Computed values

* ZrO2 in the tetragonal P42/nmc structure with Nb replacing 6.25% of the cations and N replacing 3.12% of the anions, cell and ions relaxed to zero stress, single Zr30Nb2O62N2 SQS cell: r²SCAN+rVV10 mean bond length of Nb 1.948 Å
* P42/nmc tetragonal HfO2 containing 6.25% lanthanum and 6.25% niobium on the metal sites, lattice-matched to the polar phase's (001) plane under -2% biaxial strain, own minimum-energy orientation, cation disorder from a single Hf28La2Nb2O64 SQS: r²SCAN+rVV10 (remark: the tetragonal cell is distorted, and is tetragonal only on average) mean bond length of Nb 1.924 Å